FeCrAs (No. 189), Nb(Cr) center, on 1 of 9 sublattice sites
functional: HSE
remark: not the ground state; doubtful: it includes the strain energy of another functional's geometry
energy of substitution: -1.40 eV

GaPtRh2Sc4 (No. 166), Al(Ga) center, on 1 of 4 sublattice sites
functional: r2SCAN+SOC
remark: doubtful: it includes the strain energy of another functional's geometry
energy of substitution: 0.39 eV

Sr5Mg (R32), La substituting for Sr (next to 3 Mg and 9 Sr), 1 in 20
functional: GGA-PBEsol
energy of substitution: 0.51 eV

Al4Ni5Sc (No. 123), Mn(Ni) center (14-fold site), on 1 of 20 sublattice sites
functional: rev-vdW-DF2
remark: doubtful: it includes the strain energy of another functional's geometry
energy of substitution: 0.89 eV

RhScTe (No. 216), Ir(Rh) center, on 1 of 8 sublattice sites
functional: HSE
energy of substitution: 0.72 eV

Sc5Ge3 (No. 193), W(Sc) center (8-fold site), on 1 of 20 sublattice sites
functional: SOGGA11
energy of substitution: 2.13 eV

GaAl3N4 (P21), In substituting for Ga, 1 in 4
functional: GGA-PBEsol
energy of substitution: 1.54 eV

Pt9NbSc2 (No. 123), Ni(Pt) center (site 2 of 4), on 1 of 18 sublattice sites
functional: PET-OMat-S (machine-learned potential)
energy of substitution: 0.72 eV

SnGeO4 (No. 47), Sb(Sn) center (site 2 of 2), on 1 of 6 sublattice sites
functional: PBEsol+D3(BJ)
remark: doubtful: it includes the strain energy of another functional's geometry
energy of substitution: 1.42 eV

NbTi2SiC4 (P3m1), B substituting for C (next to 3 Si and 1 Ti), 1 in 16
functional: GGA-PBEsol
energy of substitution: 0.89 eV

PtLaAs (No. 194), Ag(Pt) center, on 1 of 8 sublattice sites
functional: HSE
energy of substitution: 1.81 eV

Sn2Ru (No. 140), Os(Ru) center, on 1 of 8 sublattice sites
functional: AM05
energy of substitution: 0.81 eV

Ni4MgO8 (No. 166), Se(O) center (3-fold site), on 1 of 16 sublattice sites
functional: SCAN
remark: not the ground state; doubtful: it includes the strain energy of another functional's geometry
energy of substitution: 1.61 eV

Hf3Ge2 (P4/mbm), Ru substituting for Hf (6-fold site), 1 in 18
functional: LDA
remark: doubtful: it includes the strain energy of another functional's geometry
energy of substitution: 1.55 eV

chalcopyrite CdSnAs2 (I-42d), Li substituting for Cd, 1 in 8
functional: LDA
remark: doubtful: it includes the strain energy of another functional's geometry
energy of substitution: -0.21 eV

Ti5Si3 (No. 193), Cd(Si) center, on 1 of 12 sublattice sites
functional: r2SCAN+SOC
remark: doubtful: it includes the strain energy of another functional's geometry
energy of substitution: 2.92 eV

Hf5Si3 (No. 193), Sb(Hf) center (15-fold site), on 1 of 20 sublattice sites
functional: r²SCAN
energy of substitution: 3.15 eV

orthorhombic PtSi, Mg(Si) center, on 1 of 16 sublattice sites
functional: LDA
remark: doubtful: it includes the strain energy of another functional's geometry
energy of substitution: -0.65 eV

chalcopyrite ZnSiAs2, Sb(Zn) center, on 1 of 16 sublattice sites
functional: HSE
remark: doubtful
energy of substitution: 3.69 eV

tetragonal HfSrO3, Br(O) center (6-fold site), on 1 of 18 sublattice sites
functional: r2SCAN+rVV10
energy of substitution: 7.25 eV

SrPt6Ga4 (P-6m2), Pb substituting for Ga (9-fold site), 1 in 12
functional: rVV10
remark: doubtful: it includes the strain energy of another functional's geometry
energy of substitution: 2.16 eV

MoW3Se7Te (No. 6), S(Se) center (site 5 of 7), on 1 of 28 sublattice sites
functional: PET-OMat-S+D3(BJ) (machine-learned potential)
energy of substitution: -0.56 eV

B-Ta2O5 (No. 15), Ge(Ta) center, on 1 of 8 sublattice sites
functional: PET-OMat-S (machine-learned potential)
energy of substitution: 6.66 eV

Al2CuAgTe4 (No. 82), P(Te) center, on 1 of 16 sublattice sites
functional: HSE
remark: doubtful: the cell isn't fully relaxed
energy of substitution: 1.38 eV